α-cristobalite SiO2(101) slab bearing 4.9 single silanols (≡Si-OH) per square nanometer of surface, band of the antisymmetric Si-O stretch of O bonded to La and two Si (mixed with the Si-O stretch of O bonded to La and Si; one mode per cell) at the reacting site before the step La-O-H* + Hf(NMe2)4 → La-O-Hf(NMe2)3* + HNMe2 (earlier: LaCp3 binds at O-H and loses Cp as CpH, then H2O replaces the grafted group's Cp with OH, releasing CpH (twice)), cell covering 1.6 square nanometres; r2SCAN+rVV10 (remark: other bonds also changed, which the equation doesn't show); average length of the stretching bonds: 1.645 Å; k_∥ (Cartesian, interatomic, along the bond): 21.4 eV/Å²; participation of the named motion in the band: 42 %